We ran r2SCAN meta-GGA on CuNi7Ge2Si2 (P-62m, No. 189) and found that its modulus of rigidity is 47 GPa and its Young modulus is 129 GPa.

We ran r2SCAN meta-GGA on CaCdW2O8 (I-4) and found that its ΔEf is -2.46 eV atom⁻¹.

When the (101) surface plane of chalcopyrite ZnSiN2 is calculated with r²SCAN+rVV10 (remark: may be polar), the surface energy per unit area is 3.12 J/m^2.

When the (100) surface plane of Ta4Bi3SbO16 (P2/c, No. 13) (slab: large) is calculated with the study of adsorption in HSE06+D4 (starting from r²SCAN's structures), the E_ads of OH (HSE06+D4) is 1.75 eV.

When the (201) surface plane of PtScGe (Pnma, No. 62) is calculated with r2SCAN meta-GGA, the surface energy per unit area is 1.47 J/m^2.

We ran r2SCAN meta-GGA on the (100) surface plane of InNi3N (Cmcm, No. 63) (no spin) and found that its surface energy per unit area is 0.98 J/m^2.

When Al2La5BaN2 (P4/mmm, No. 123) is calculated with r2SCAN meta-GGA, the ΔEf is -0.78 eV atom⁻¹.

When LiScHf5Zr14O39 (P1) is calculated with r2SCAN meta-GGA, the computed bandgap is 1.60 eV.

When Al2Fe9B9 (Cmcm, No. 63) is calculated with r2SCAN meta-GGA, the total magnetic moment per atom is 0.78 Bohr magnetons per atom.

We ran r2SCAN meta-GGA on In12Ga4BiP15 (P-4m2) and found that its ρ is 4.84 g/cm3 and its cohesive energy (E_coh) is 3.28 eV atom⁻¹.

We ran r2SCAN meta-GGA on the (21-30) surface of Mn2Ni3Si (P63/mmc) and found that its surface energy per unit area is 2.31 J/m^2.

We ran r2SCAN meta-GGA on Sn2Zr5N4 (P-3m1, No. 164) and found that its total magnetic moment per atom is 0.00 Bohr magnetons per atom.

We ran r²SCAN+rVV10 on HgAgLiGeSe4 (I-4, No. 82) and found that its V/N is 25.1 Å3/atom.

We ran r²SCAN+rVV10 on Tl2Pt (I4/mcm, No. 140) and found that its total magnetic moment per atom is 0.00 Bohr magnetons per atom.

We ran r2SCAN meta-GGA on Hf2Al2O7 (Fd-3m, No. 227) and found that its V/N is 9.9 Å3/atom.

We ran HSE06 hybrid DFT on CaC2-type BaO2 and found that its computed direct gap Eg^dir is 3.82 eV and its computed band gap including spin-orbit coupling is 3.81 eV.

We ran r²SCAN+U on NiFeAs4O8 (P-4b2) and found that its computed bandgap is 2.13 eV.

We ran HSE06 hybrid DFT on Gd12Mg3Al10Si6O48 (R-3) and found that its computed bandgap is 5.60 eV.

When the (210) surface plane of MgLu2O4 (Fd-3m, No. 227) is calculated with r2SCAN meta-GGA, the surface energy per unit area is 1.46 J/m^2.

We ran r2SCAN meta-GGA on PdCu2O4 (C2/m, No. 12) and found that its ρ is 6.38 g/cm3, its formation energy with respect to competing phases is 12 meV/atom, its cohesive energy (E_coh) is 3.95 eV atom⁻¹ and its density of states at the Fermi level is 0.40 per eV per atom.

When the (001) surface of TiTa2Si6 (C222) is calculated with r2SCAN meta-GGA (remark: on the TaSi2 side of (001), with the saddle 0.38 eV below the gas), the energy barrier for dissociating gaseous H2 on the surface (r²SCAN) is 0 eV.

When NbK2SbO6 (Fm-3m, No. 225) is calculated with r2SCAN meta-GGA, the ρ is 5.13 g/cm3, the formation energy with respect to competing phases is 12 meV/atom and the cohesive energy (E_coh) is 5.04 eV atom⁻¹.

When Ba4Mo3O10 (I4/mmm) is calculated with r²SCAN+U, the maximum local moment m_max is 1.06 μ_B, the saturation magnetization is 0.00 T and the energy by which FM order is favored over the best competing order is -142 meV per magnetic atom.

We ran the study of doping limits (r²SCAN+rVV10, against HSE06's band edges) on Bi2GeS4 (R-3m, No. 166) and found that its n-type dopability limit below the conduction-band minimum (CBM) is 0.62 eV and its E_pin(p-type) − E_VBM is 1.11 eV.